Task: estimate the DFT-PBE result for CrMnTa<sub>2</sub>W<sub>2</sub> [C2/m].
Answer: electronic DOS in a window of about ±0.2 eV centered on the Fermi energy 1.160 states/eV per atom, DOS spin polarization near E<sub>F</sub> 27.56 % and largest atomic spin magnetic moment 0.933 Bohr magnetons

Q: What does DFT-r2SCAN give for In<sub>3</sub>Ni<sub>2</sub>Pd [Cmmm]?
A: The volume per atom is 18.2 A^3/atom.

Q: What does DFT-r2SCAN give for an atomically thin sheet of tantalum disulfide (isotropic in-plane strain of +2%) (remark: without LO-TO splitting)?
A: The maximum zone-center phonon frequency (no LO-TO splitting) is 393 cm^-1.

Task: estimate the SCAN result for CaCu<sub>3</sub>Zn<sub>2</sub> [Cmmm] (under uniaxial strain of -3% in the [100] direction).
Answer: computed band gap E<sub>g</sub> 0.00 eV

Q: What does PET-MAD-S 1.6 (machine-learned potential) give for Sc2TaVO8 [I-4] (-1.5% biaxial strain in the (001) plane)?
A: The volume per atom is 10.5 A^3/atom.

Q: What does rev-vdW-DF2 give for MoTe<sub>4</sub>W [P-6m2] (under biaxial strain of +1.5% in the (0001) plane) (remark: doubtful)?
A: The harmonic average of the effective mass of holes over crystal directions is 1.260 m_0 and the strain energy is 5.141 meV/atom.

Q: What does PET-OMAD-S (machine-learned potential) give for IrSi2 [Fm-3m] (+2.4% uniaxial strain along [001]) (remark: without LO-TO splitting)?
A: The maximum zone-center phonon frequency (no LO-TO splitting) is 310 cm^-1.

Q: What does DFT-PBEsol give for an atomically thin sheet of HfSeTe (isotropic in-plane strain of -1%)?
A: The average distance from each atom to its closest neighbor is 2.714 angstrom, the vertical height h between the lowest and highest atoms is 3.384 angstrom, the shortest Te–neighbor distance in the first coordination shell is 2.871 angstrom and the longest Te–neighbour distance in the first coordination sphere is 2.871 angstrom.

Q: What does GW (G0W0@PBE) give for layered lithium cobalt oxide?
A: The computed band gap E<sub>g</sub> is 1.84 eV.

In the lab, unstrained ZnS (phase not stated) shows an electron mass of 0.28 m_e (300 K).
Q: What does mBJ give for 15R-zinc sulfide [R3m] (sheared by +6.75% between the [11-20] and [1-100] axes)?
A: The effective mass of electrons is 0.27 m_0.

Task: estimate the DFT (LDA) result for AlGa<sub>3</sub>N<sub>4</sub> [Pm].
Answer: harmonic average of the effective mass of holes over crystal directions 0.507 m_0

Q: What does DFT-PBEsol give for BaZnAsF [P4/nmm]?
A: The volume per atom is 20.7 A^3/atom.